DFT results

At the r2SCAN+rVV10 shifted to the HSE06 gap level, SrYInCl6 [P-31c] shows a direct optical absorption onset E$_{onset}$ at 1 μm⁻¹ of 4.62 eV, a computed absorption threshold measured from the band-gap energy of 0.20 eV, a direct optical absorption onset E$_{onset}$ at 10 μm⁻¹ of 4.77 eV, a direct-transition absorption coefficient α(589 nm) of 0.00 per μm and a limiting efficiency of a 0.5-micrometre-thick solar cell based on the direct absorption spectrum of 0.0 %.
At the r2SCAN shifted to the HSE06 gap level, Sr$_3$MgPdO$_6$ [R$\bar{3}$c] shows a direct optical absorption onset E$_{onset}$ at 1 μm⁻¹ of 4.15 eV, a computed absorption threshold measured from the band-gap energy of 0.13 eV, a direct optical absorption onset E$_{onset}$ at 10 μm⁻¹ of 4.37 eV, a direct-transition absorption coefficient α(589 nm) of 0.00 per μm and a limiting efficiency of a 0.5-micrometre-thick solar cell based on the direct absorption spectrum of 0.0 %.
According to r2SCAN+rVV10 shifted to the HSE06 gap, Rb2PaI5F [I4mm] has a direct optical absorption onset E$_{onset}$ at 1 μm⁻¹ of 4.70 eV, a computed absorption threshold measured from the band-gap energy of 1.60 eV, a direct optical absorption onset E$_{onset}$ at 10 μm⁻¹ of 5.16 eV, a direct-transition absorption coefficient α(589 nm) of 0.00 per μm and a limiting efficiency of a 0.5-micrometre-thick solar cell based on the direct absorption spectrum of 0.3 %.
At the r2SCAN shifted to the HSE06 gap level, Cs$_2$TiO(P$_2$O$_7$) [P2$_1$2$_1$2$_1$] shows a direct optical absorption onset E$_{onset}$ at 1 μm⁻¹ of 5.65 eV, a computed absorption threshold measured from the band-gap energy of 0.09 eV, a direct optical absorption onset E$_{onset}$ at 10 μm⁻¹ of 6.42 eV, a direct-transition absorption coefficient α(589 nm) of 0.00 per μm and a limiting efficiency of a 0.5-micrometre-thick solar cell based on the direct absorption spectrum of 0.0 %.
At the r2SCAN shifted to the HSE06 gap level, Ba$_2$AuScO$_4$ [P4/mmm] shows a direct optical absorption onset E$_{onset}$ at 1 μm⁻¹ of 3.23 eV, a computed absorption threshold measured from the band-gap energy of 0.18 eV, a direct optical absorption onset E$_{onset}$ at 10 μm⁻¹ of 4.22 eV, a direct-transition absorption coefficient α(589 nm) of 0.00 per μm and a limiting efficiency of a 0.5-micrometre-thick solar cell based on the direct absorption spectrum of 2.6 %.
At the r2SCAN shifted to the HSE06 gap level, sodium hydrogen fluoride [R$\bar{3}$m] shows a direct optical absorption onset E$_{onset}$ at 1 μm⁻¹ of 9.26 eV, a computed absorption threshold measured from the band-gap energy of 0.04 eV, a direct optical absorption onset E$_{onset}$ at 10 μm⁻¹ of 9.87 eV, a direct-transition absorption coefficient α(589 nm) of 0.00 per μm and a limiting efficiency of a 0.5-micrometre-thick solar cell based on the direct absorption spectrum of 0.0 %.
According to r2SCAN+rVV10 shifted to the HSE06 gap, C$_{16}$H$_{13}$BrO [P$\bar{1}$] has a direct optical absorption onset E$_{onset}$ at 1 μm⁻¹ of 3.31 eV, a computed absorption threshold measured from the band-gap energy of 0.07 eV, a direct optical absorption onset E$_{onset}$ at 10 μm⁻¹ of 3.39 eV, a direct-transition absorption coefficient α(589 nm) of 0.00 per μm and a limiting efficiency of a 0.5-micrometre-thick solar cell based on the direct absorption spectrum of 2.1 %.
According to r2SCAN+rVV10 shifted to the HSE06 gap, C$_{28}$H$_{24}$HgN$_2$O$_2$S$_2$ [P$\bar{1}$] has a direct optical absorption onset E$_{onset}$ at 1 μm⁻¹ of 4.06 eV, a computed absorption threshold measured from the band-gap energy of 0.05 eV, a direct optical absorption onset E$_{onset}$ at 10 μm⁻¹ of 4.20 eV, a direct-transition absorption coefficient α(589 nm) of 0.00 per μm and a limiting efficiency of a 0.5-micrometre-thick solar cell based on the direct absorption spectrum of 0.0 %.